Within r2SCAN on r2SCAN+rVV10 geometries, a surface Ti atom (bonded to 6 Si, and to C of the adsorbate; 0.1 Å above the adsorbate-free surface's top heavy atom) beside reacted Mo(CO)6 (split into C6MoO5 (on Si and Ti) and O (on Si and Ti)) on clean C54-TiSi$_2$(001) slab (surface coverage 0.64 nm⁻²) (remark: the thin slab distorts; the surface is metastable, as it has a lower form; other products may be lower) is found to have an initial-state Bader charge of Ti (no core hole) of 1.34 e and a Bader charge on core-ionised Ti, counting the hole's positive charge of 0.94 e. A surface Ti atom (bonded to 5 O, and to O of the adsorbate; 1.6 Å below the adsorbate-free surface's top heavy atom) beside intact adsorbed acetylacetone (enol) on OH-terminated anatase TiO$_2$(001) (4.7 terminal OH nm⁻²) (surface coverage 0.78 nm⁻²) was studied in r2SCAN on r2SCAN+rVV10 geometries (remark: the real surface's full reconstruction is left out; less sure, as electrons probably drifted into a level that the hole pulls down), where its Bader charge on core-ionised Ti, counting the hole's positive charge equals 2.13 e. Within DFT-r2SCAN, a single Ti atom inserted into an amorphous SiN:H network with 20 at.% H (charge state +3, averaged over the lowest-energy site in each cell) (remark: the glass is a bond-switching model) is found to have a Bader charge on the Ti atom of 1.85 e and a net spin magnetization of 1 μB. Within r2SCAN on r2SCAN+rVV10 geometries, a surface Ti atom (bonded to 5 N and H, and to Si of the adsorbate; 0.1 Å below the adsorbate-free surface's top heavy atom) beside the adsorbed product of the step SiH3(NiPr2) → SiH3* + NiPr2* on pristine TiN(100) (surface coverage 0.86 nm⁻²) (remark: the product may have lower forms) is found to have an initial-state Bader charge of Ti (no core hole) of 1.83 e and a Bader charge on core-ionised Ti, counting the hole's positive charge of 1.45 e. Within DFT-r2SCAN, a Ti atom (bonded to 5 N at 2.00 to 2.17 Å; 2.2 Å from the defect's centre; 4.5 Å into the electrode from the electrode's outer plane) at an N vacancy (4.4 Å into the electrode from the electrode's outer plane) in a stack of metal-insulator-metal stack of monoclinic (010) HfO$_2$ with (001) TiN electrodes and an additional oxygen dose of 7.5 × 10¹⁴ atoms/cm² (remark: one small model of the interface) is found to have a ground-state atoms-in-molecules (AIM) charge on Ti of 1.67 e.